When Ba3Ca3AsP5 (R3) is calculated with MACE-MPA-0 (machine-learned potential), the bulk modulus is 45 GPa.

When Zn2CuP2O8 (P-1) is calculated with SevenNet-0 (machine-learned potential), the bulk modulus is 78 GPa.

When Ta6WMo (I4/mmm) is calculated with DFT-PBEsol, the bulk modulus is 227 GPa.

We ran MACE-MPA-0 (machine-learned potential) on Co5Rh4 (I4/mmm) and found that its bulk modulus is 215 GPa.